Calculated properties

At the r2SCAN-D4/SMD//B3LYP-D4 level, the aqueous cleavage of the Si-O bond of Si(OH)2-O in the ring Si(OH)2O(SiH2O)2 (a cluster model of strained SiO2) by F⁻ (3 further explicit waters, etchant at 1 mol/L, associative path) (remark: this method missed its lab check) shows a Δ‡G at 25 °C (greatest increase from the reactants or any preceding local minimum) of 35.5 kJ mol⁻¹ and a log10 of the pseudo-first-order Eyring rate constant per bond in s⁻¹ at 25 °C and 1 mol/L etchant of 6.6.
At the ωB97M-V/C-PCM//B3LYP-D4 level, wet-chemical scission of the organosilicate low-k model compound Si(CH3)(OH)2–OSiH3 at its Si–O bond by HF combined with H3PO4 in aqueous medium (3 further explicit waters, etchant at 1 mol/L, its parts already together, associative path) (remark: this method missed its lab check) shows a Δ‡G at 25 °C (greatest increase from the reactants or any preceding local minimum) of 84.3 kJ mol⁻¹ and a log₁₀(k_TST/s⁻¹) per bond (25 °C, [preassociated etchant] = 1 M) of -2.0.
According to PBE0-D3(BJ)/SMD//B3LYP-D4, the aqueous cleavage of the Ge-O bond of Ge(OH)3-OSiH3 (a cluster model of SiGe's oxide) by two HF (3 further explicit waters, etchant at 1 mol/L, its parts already together, a second alternative to the lowest path found, associative path) (remark: this method missed its lab check) has a Δ‡G at 25 °C (greatest increase from the reactants or any preceding local minimum) of 43.7 kJ mol⁻¹.
According to ωB97M-V/C-PCM//B3LYP-D4, HF-mediated Si–O bond scission in the SiO2 model cluster SiF3-OSi(OH)3 in water (3 further explicit waters, etchant at 1 mol/L, associative path) (remark: this method missed its lab check) has a Δ‡G at 25 °C (greatest increase from the reactants or any preceding local minimum) of 34.0 kJ mol⁻¹ and a log10 of the pseudo-first-order Eyring rate constant per bond in s⁻¹ at 25 °C and 1 mol/L etchant of 6.8.
At the DLPNO-CCSD(T)/CBS//B3LYP-D4 plus ωB97M-V/SMD solvation level, the Si–Br bond-breaking reaction of Si(SiH3)3–Br, a cluster model for Si following halogen-based etching, with OH⁻(aq) (3 further explicit waters, etchant at 1 mol/L, direct path with no adduct) (remark: this method missed its lab check; rough, as its top isn't a saddle) shows a Δ‡G at 25 °C (greatest increase from the reactants or any preceding local minimum) of 47.8 kJ mol⁻¹ and a log10 of the pseudo-first-order Eyring rate constant per bond in s⁻¹ at 25 °C and 1 mol/L etchant of 4.4.
At the ωB97M-V/SMD//B3LYP-D4 level, the aqueous oxidation of the Si-Si bond of Si(SiH3)(SnH3)(OH)-SiH3 (a cluster model of SiGeSn) by peracetic acid (3 further explicit waters, etchant at 1 mol/L, multistep oxidation) (remark: this method missed its lab check) shows a Δ‡G at 25 °C (greatest increase from the reactants or any preceding local minimum) of 84.7 kJ mol⁻¹, a log10 of the pseudo-first-order Eyring rate constant per bond in s⁻¹ at 25 °C and 1 mol/L etchant of -2.0 and a per-bond log_10(k_TST/L mol⁻¹ s⁻¹) at 25 °C in the dilute limit of -2.0.
At the PBE0-D3(BJ)/SMD//B3LYP-D4 level, the oxidation of the Si–H bond in SiF3-H by H2O2 in aqueous solution (3 further explicit waters, etchant at 1 mol/L, multistep oxidation) (remark: this method missed its lab check) shows a Δ‡G at 25 °C (greatest increase from the reactants or any preceding local minimum) of 59.1 kJ mol⁻¹ and a log10 of the pseudo-first-order Eyring rate constant per bond in s⁻¹ at 25 °C and 1 mol/L etchant of 2.4.
According to LC-ωPBE-D3(BJ)/SMD//B3LYP-D4, the splitting of the germanium–hydrogen bond of Ge(SiH3)2F–H (a cluster mimicking SiGe) by the HF2⁻ anion in water (3 further explicit waters, etchant at 1 mol/L, direct path with no adduct) (remark: this method missed its lab check; ωB97M-V's barriers for Ge and SiGe are far above those from measured etch rates) has a Δ‡G at 25 °C (greatest increase from the reactants or any preceding local minimum) of 125.2 kJ mol⁻¹ and a log10 of the pseudo-first-order Eyring rate constant per bond in s⁻¹ at 25 °C and 1 mol/L etchant of -9.1.